formula	symmetry	case	functional	remark	result
NbMn₂S₆	C2/m	-	HSE06+D3(BJ)	doubtful: the cells may be in different spin or electronic states, so their differences needn't come from the stated change	DOS within ~0.2 eV of EF 0.201 states/eV per atom; spin polarization near the Fermi level 52.25 %
TiRh₂Al₃	-	(110) thin film, approximately 8 Å thick, indexed in the ordered unit cell, with Cu on the outermost Al sites	DFT (PBEsol)	-	DOS within ~0.2 eV of EF 0.897 states/eV per atom
Ru4CuAl5	-	(110) film, about 9 Å thick ({310} on the underlying cubic axes)	DFT (r2SCAN)	-	DOS within ~0.2 eV of EF 0.599 states/eV per atom
LaCoSb₂	P4/nmm	(100) facet, 10.9-Å-thick slab	WC	-	DOS within ~0.2 eV of EF 0.633 states/eV per atom; spin polarization near the Fermi level 2.94 %; maximum local spin moment 0.981 μB